Compound  System  Theory  Remark  ε(+1/-1) − E_VBM, a-Al2O3 [eV]
near-interfacial V_O defect with one F atom added, a-Al2O3 on a-SiO2  at a depth of 2.6 Å in amorphous Al2O3 from interface 1  TASK  one site in one model; includes a wider rearrangement of the stack; the same calculation in HSE06 missed its lab check  4.50